First-principles data

amorphous GeSe network, reaction Ge-Ge + HF → Ge-F + H-Ge of one molecule with one Ge-Ge bond, at one 2.62 Å bond picked for a low transition state, with the attacked Ge bonded to 2 Se and 2 Ge, and the leaving Ge to 1 Se and 2 Ge at angles of 81° and 101° to the bond, before the molecule comes / r2SCAN+rVV10 (remark: a learned potential made the glass) / attacked-Ge Bader charge: 0.50 e / Bader charge q(Ge) of the leaving atom: 0.44 e